{"formula": "a Si dangling bond (backed by three O) near the interface of SiO2 on the polar faces of 4H-SiC", "case": "4.6 Å into the amorphous SiO2 from interface 1, the Si face, (0001), of 4H-SiC against SiO2, total charge 0, reaction: Si-H + HCl → Si-Cl + H2", "xc": "r2SCAN + harmonic transition-state theory", "remark": "one path at one site in one model; the products have a lower arrangement; only H's modes are counted; no tunnelling; not checked against measurements", "KIE (kH/kD) of the reverse reaction at 125 °C": 1.7, "KIE (kH/kD) of the reverse reaction at 400 °C": 1.8}
{"formula": "gaseous ZrEt⁻", "case": "triplet, anion of: ethylzirconium", "xc": "r2SCAN-D4//ωB97X-D3(BJ)", "remark": "the singlet is spin-contaminated, so the true gap is probably about twice this", "singlet–triplet electronic energy gap (ES − ET) [eV]": 0.20}
{"formula": "adsorbed SiH3F on Si-terminated Mo3Si(110)", "xc": "optB88-vdW//rev-vdW-DF2", "remark": "the same calculation in rev-vdW-DF2 missed its lab check", "adsorption energy E_ads (negative = bound) [eV]": -1.43, "ΔE_form with HF, SiH4 and H2 gases as the energy reference [eV]": -2.59}
{"formula": "O diffusion along the coherent interface of Rh(111) with Ru(0001)", "case": "surface cell ratio 1:1, misorientation 0°, Ru strain ε1 = -0.6%, ε2 = -0.6%", "xc": "DFT-r2SCAN", "remark": "this method missed its lab check; an idealized interface", "interstitial O migration energy along [-101] [eV]": 1.54, "interstitial O migration energy along [1-21] [eV]": 1.54}
{"formula": "hexagonal boron nitride", "case": "Nb replacing B (NbB)", "xc": "DD-RSH-CAM", "remark": "less sure for a partly filled d or f shell", "(1-/2-) CTL above the VBM [eV]": 5.94, "(1-/2-) CTL below the CBM [eV]": 0.79}
{"formula": "Rh6 cluster on Pt(111)", "case": "lowest in energy among the heaped or upright isomers", "xc": "r2SCAN+rVV10", "remark": "includes a change of the slab's own moment", "shortest Rh-Rh distance in the cluster [Å]": 2.51, "minimum distance to surface Pt atoms [Å]": 2.55, "net atomic charge summed over the cluster, Bader method [e]": 0.85, "Σm_Hirshfeld over the cluster atoms (spin only) [Bohr magnetons]": 8.5, "E_adh, frozen free-cluster reference (positive = bound) [eV]": 13.24}
{"formula": "amorphous Ta2O5 surface with an OH density of 4.7 nm⁻²", "case": "reaction HfCpCl3 → Hf(C5H5)Cl2* + Cl* (HfCpCl3 = trichloro(cyclopentadienyl)hafnium), A = 1.27 nm² per cell", "xc": "r2SCAN+rVV10", "remark": "not checked against measurements; one patch of a glass that a learned potential made; the slab has a lower form", "energy change of reaction from isolated reactants to adsorbed products [eV]": -1.68}
{"formula": "SiI2OH* dissociation to SiI2* + OH* on Si-terminated MoSi2(112) (tetragonal phase)", "xc": "harmonic transition-state theory on RPBE//rev-vdW-DF2", "remark": "a pose with a barely broken bond is lower; the saddle is mainly another motion than the bond's breaking", "log10 of the reverse reaction rate per site in s⁻¹ at unit coverages and 300 °C": 8.0}
{"formula": "molecular N2 at an interstitial site in a-Ga-Zn-O (Ga:Zn atomic ratio 1:5)", "case": "adjacent to a void, where the charge 0 state is an N2 molecule with one N bound to Zn (2.44 Å) and one bound to no metal, Fermi energy at the conduction band edge, relative to gaseous N2", "xc": "HSE06 (relaxed in HSE06)", "remark": "a learned potential made the glass; not checked against measurements; without dispersion; one site in one model", "defect formation energy, q = 0 [eV]": 1.11}
{"formula": "amorphous Ga-Zn oxide (Ga:Zn = 2:1)", "case": "O atom (bonded to 3 Ga; 2.93 Å from the defect) at an O vacancy (charge 0; the missing O was bonded to 2 Ga and 2 Zn; nearest metals Ga at 1.4 Å, Ga at 1.6 Å, Zn at 2.1 Å, Zn at 2.6 Å and Ga at 3.4 Å)", "xc": "LAK on r2SCAN geometries", "remark": "such values missed their lab check; a learned potential made the glass", "NQCC C_Q for ¹⁷O [MHz]": 5.35}
{"formula": "amorphous SiO2 surface with an OH density of 4.1 nm⁻²", "case": "reaction O-H* + Si(nPr)Cl3 → O-SiCl3* + C3H8 (first ligand exchange), A = 1.45 nm² per surface cell", "xc": "r2SCAN+rVV10", "remark": "one patch of a glass that a learned potential made", "d(H–C) at the TS (bond formed) [Å]": 1.45, "d(Si–O) at the TS (bond formed) [Å]": 1.78, "R(O-H) in the transition-state geometry, bond broken [Å]": 1.14, "R(Si-C) in the transition-state geometry, bond broken [Å]": 2.10, "lower-bound estimate of the transition structure's imaginary frequency [cm-1]": 1125}
{"formula": "near-interface V_O, SiO2 on Si-strained Si0.5Ge0.5(001)", "case": "0.9 Å into the Si0.5Ge0.5 from interface 1, total charge 0, reaction: Si-Si + H2 → Si-H + H-Si", "xc": "r2SCAN + harmonic transition-state theory", "remark": "one path at one site in one model; only H's modes are counted; no tunnelling; not checked against measurements", "KIE (kH/kD) of the reverse reaction at 125 °C": 2.1, "KIE (kH/kD) of the reverse reaction at 400 °C": 1.7}